First-principles data

compound, space group, case, functional, calculated largest spacing between adjacent energy levels near the Fermi level [eV], calculated occupied-unoccupied gap [eV], cell spin magnetic moment [μB], largest on-site spin moment [μB]
cesium sodium titanium oxide CsNaTiO3, Cmcm, "bromine atom occupying an oxygen lattice site (BrO) (6-fold site), on 1 of 24 sublattice sites", hybrid DFT (HSE06), 2.603, 2.351, 1, 0.620